Calculated properties

Sr2Pd3AuBi4 (#115) was studied in MS-B86bl (remark: doubtful: it includes the strain energy of another functional's geometry), where its formation energy equals -0.59 eV atom⁻¹.
Within PET-OMat-S (machine-learned potential), Sr3Mg2P4 (#12) (ε_biax = +1% in the (100) plane) is found to have an energy difference ΔE with respect to the unstrained lattice of 1.627 meV per atom and an avg. in-plane stress (+ = tension) of 1.032 GPa.
Within HISS, Zr3Te (#82) is found to have a mean atomic volume of 22.7 Å3/atom.
Within PET-MAD-S 1.6 (machine-learned potential), Hg3Zn2S2Te3 (#44) is found to have a formation energy of -0.40 eV atom⁻¹.
Within WC, Co2CrGaO6 (#146) (ε_biax = +0.8% in the (0001) plane) is found to have a highest spin moment of any atom of 2.462 μ_B.
Within LDA, Nb2Co3Ir (#166) is found to have a calculated VBM–CBM gap of 0.00 eV.
Zr2MoGe2 (P4/mbm) was studied in r2SCAN+D3(BJ)-ATM, where its mean atomic volume equals 17.7 Å3/atom.
Ti2CoAl5 (#12) was studied in HSE06, where its θ_D from the mean sound velocity equals 566.3 K.
Within PBEsol, MnTcF6 (#225) (AFM stacking of FM (001) layers) is found to have a total magnetic moment per atom of 0.00 μ_B/atom.
La2Co4SiGeN2 (#38) (ferromagnetic) was studied in r²SCAN (remark: doubtful), where its mean atomic volume equals 14.3 Å3/atom.
VCu3 (#221) was studied in LDA, where its formation energy equals 0.31 eV atom⁻¹.
Within LDA, Fe2CuAlC (P4/mmm) is found to have an orbital magnetic moment of the most magnetic element of 0.014 μ_B, a Poisson's ratio (Voigt–Reuss–Hill average) of 0.314, a longitudinal sound velocity v_l (polycrystalline) of 7.362 km s⁻¹, a transverse acoustic velocity v_T in polycrystalline form of 3.831 km s⁻¹ and a θ_D from the mean sound velocity of 589.1 K.